rhombohedral BaTiO3, silicon-for-titanium substitution | r2SCAN with HSE06 band edges (remark: a further charge may be stable) | only stable charge state 0.00 e
cubic BAs (F-43m), bismuth-for-arsenic substitution | DD-RSH-CAM | only stable charge state 0.00 e
ordered In0.25Al0.75P (P-43m), potassium interstitial, chemically ordered alloy | HSE06 (remark: the carriers may be the host's own; a lower state may be missing; a further charge may be stable; this method missed its lab check) | only stable charge state 1 e
zinc-blende CdS (F-43m), Se on S's site | r2SCAN with HSE06 band edges | only stable charge state 0.00 e
ordered AlSb0.125As0.875 (F-43m), scandium-for-aluminum substitution, ordered-alloy host, Wyckoff position 16e, coordinated by 4 As atoms (mean bond length 2.48 Å) | DD-RSH-CAM | only stable charge state 0.00 e